Simulation summary

Lu2GeO5 in P21/c | DFT (r2SCAN) | hull distance: 13 meV/atom | cohesive energy Ec: 6.49 eV atom⁻¹ | volumetric mass density: 8.14 g cm⁻³